DFT results

Task: estimate the DFT-r2SCAN result for intermetallic TiAl3 (space group I4/mmm).
Answer: average on-site force constant of Ti 187 N/m and average on-site force constant of Al 126 N/m